Within HSE06 on r2SCAN geometries, an O atom (bonded to 1 In and 2 Zn; to 2 In and 2 Zn without the defect; 2.28 Å from the defect) at an O vacancy holding two H (charge +2; as one H on metal and a hydroxyl; the missing O was bonded to 1 Ga and 3 Zn; nearest metals Zn at 1.9 Å, Zn at 2.0 Å, Zn at 2.3 Å, Ga at 3.1 Å and Zn at 3.4 Å) in amorphous indium gallium zinc oxide with an atomic ratio of In:Ga:Zn = 2:1:3 (remark: such values missed their lab check; a learned potential made the glass) is found to have a nuclear quadrupole coupling constant C_Q of ¹⁷O of 3.76 MHz.